Computed values

1. La₂Ni₄AgGe₃ (P4̄m2, No. 115): DFT (r2SCAN) spectral width of the hyperbolic regime 0.00 eV, absorptive part ε2 of the interband dielectric function averaged from 800 to 2500 nm 28
2. Zr₄SnS₈ (R3̄m, No. 166): DFT (r2SCAN) spectral width of the hyperbolic regime 0.73 eV, absorptive part ε2 of the interband dielectric function averaged from 800 to 2500 nm 1.8
3. PdPtAgB (R3m): DFT (r2SCAN) spectral width of the hyperbolic regime 0.00 eV, absorptive part ε2 of the interband dielectric function averaged from 800 to 2500 nm 26
4. IrAgIn₄ (I4/mcm, No. 140): DFT (r2SCAN) spectral width of the hyperbolic regime 0.00 eV, absorptive part ε2 of the interband dielectric function averaged from 800 to 2500 nm 45
5. CaPd5P2 (Immm): DFT (r2SCAN) spectral width of the hyperbolic regime 0.00 eV, absorptive part ε2 of the interband dielectric function averaged from 800 to 2500 nm 31
6. NaSrAg₂Te₄ (I4mm, No. 107): r2SCAN+rVV10 spectral width of the hyperbolic regime 1.71 eV, absorptive part ε2 of the interband dielectric function averaged from 800 to 2500 nm 4.6
7. SrAu₃Zn (I4mm, No. 107): DFT (r2SCAN) spectral width of the hyperbolic regime 0.00 eV, absorptive part ε2 of the interband dielectric function averaged from 800 to 2500 nm 30
8. BaLa₂Zn₃ (P4/mmm, No. 123): DFT (r2SCAN) spectral width of the hyperbolic regime 0.00 eV, absorptive part ε2 of the interband dielectric function averaged from 800 to 2500 nm 34
9. La₂PtCuAs₂O₂ (P4̄m2, No. 115): DFT (r2SCAN) spectral width of the hyperbolic regime 1.23 eV, absorptive part ε2 of the interband dielectric function averaged from 800 to 2500 nm 6.2
10. Ni₅CuZn₆ (Cmmm, No. 65): DFT (r2SCAN) spectral width of the hyperbolic regime 0.00 eV, absorptive part ε2 of the interband dielectric function averaged from 800 to 2500 nm 17
11. La₃NiPd₂ (P2₁/m, No. 11): DFT (r2SCAN) spectral width of the hyperbolic regime 0.00 eV, absorptive part ε2 of the interband dielectric function averaged from 800 to 2500 nm 34
12. ScMg₂Rh (I4/mmm, No. 139): DFT (r2SCAN) spectral width of the hyperbolic regime 0.00 eV, absorptive part ε2 of the interband dielectric function averaged from 800 to 2500 nm 47
13. Ca₃Cu₄Sn₄ (C2/m, No. 12): DFT (r2SCAN) spectral width of the hyperbolic regime 0.00 eV, absorptive part ε2 of the interband dielectric function averaged from 800 to 2500 nm 25
14. Sc5Ga4 (C2/m): DFT (r2SCAN) spectral width of the hyperbolic regime 0.00 eV, absorptive part ε2 of the interband dielectric function averaged from 800 to 2500 nm 39
15. AgZn4Al2 (R-3m): DFT (r2SCAN) spectral width of the hyperbolic regime 0.00 eV, absorptive part ε2 of the interband dielectric function averaged from 800 to 2500 nm 85
16. Nb₄MoMn (P4/mmm, No. 123): DFT (r2SCAN) spectral width of the hyperbolic regime 0.00 eV, absorptive part ε2 of the interband dielectric function averaged from 800 to 2500 nm 43
17. BaAu3In2 (Cmcm): DFT (r2SCAN) spectral width of the hyperbolic regime 0.00 eV, absorptive part ε2 of the interband dielectric function averaged from 800 to 2500 nm 38
18. YRuRh (Imma, No. 74): DFT (r2SCAN) spectral width of the hyperbolic regime 0.00 eV, absorptive part ε2 of the interband dielectric function averaged from 800 to 2500 nm 49
19. CaLa₃Y₂Se₆ (C2/m, No. 12): r2SCAN+rVV10 spectral width of the hyperbolic regime 0.00 eV, absorptive part ε2 of the interband dielectric function averaged from 800 to 2500 nm 7.8
20. La4ScAg (P4/mmm): DFT (r2SCAN) spectral width of the hyperbolic regime 0.00 eV, absorptive part ε2 of the interband dielectric function averaged from 800 to 2500 nm 41
21. Mg4In2Ga5 (P2/m): DFT (r2SCAN) spectral width of the hyperbolic regime 0.00 eV, absorptive part ε2 of the interband dielectric function averaged from 800 to 2500 nm 88
22. SrSc₄Pt₅ (P4/mmm, No. 123): DFT (r2SCAN) spectral width of the hyperbolic regime 0.00 eV, absorptive part ε2 of the interband dielectric function averaged from 800 to 2500 nm 30
23. La₂InSn₉ (P4/mmm, No. 123): DFT (r2SCAN) spectral width of the hyperbolic regime 0.00 eV, absorptive part ε2 of the interband dielectric function averaged from 800 to 2500 nm 103
24. Rh₃ZnIn₂ (P4/mmm, No. 123): DFT (r2SCAN) spectral width of the hyperbolic regime 0.00 eV, absorptive part ε2 of the interband dielectric function averaged from 800 to 2500 nm 22
25. Ni₂Cu₃Zn₄ (C2/m, No. 12): DFT (r2SCAN) spectral width of the hyperbolic regime 0.00 eV, absorptive part ε2 of the interband dielectric function averaged from 800 to 2500 nm 29
26. LaNi₂Cu₄ (I4/mmm, No. 139): DFT (r2SCAN) spectral width of the hyperbolic regime 0.00 eV, absorptive part ε2 of the interband dielectric function averaged from 800 to 2500 nm 48
27. Zn2Ga5Al4 (P-1): DFT (r2SCAN) spectral width of the hyperbolic regime 0.00 eV, absorptive part ε2 of the interband dielectric function averaged from 800 to 2500 nm 92
28. CoAuTe₄ (C2/m, No. 12): r2SCAN+rVV10 spectral width of the hyperbolic regime 0.00 eV, absorptive part ε2 of the interband dielectric function averaged from 800 to 2500 nm 44
29. BaGaSn (P3m1): DFT (r2SCAN) spectral width of the hyperbolic regime 0.00 eV, absorptive part ε2 of the interband dielectric function averaged from 800 to 2500 nm 8.6
30. In₅Ga₂Sn₄ (P2/m, No. 10): DFT (r2SCAN) spectral width of the hyperbolic regime 0.00 eV, absorptive part ε2 of the interband dielectric function averaged from 800 to 2500 nm 114
31. CaY₂Cu₄Ga₂ (C2/m, No. 12): DFT (r2SCAN) spectral width of the hyperbolic regime 0.00 eV, absorptive part ε2 of the interband dielectric function averaged from 800 to 2500 nm 43
32. Tl4TeSe5 (I4/m): r2SCAN+rVV10 spectral width of the hyperbolic regime 0.26 eV, absorptive part ε2 of the interband dielectric function averaged from 800 to 2500 nm 25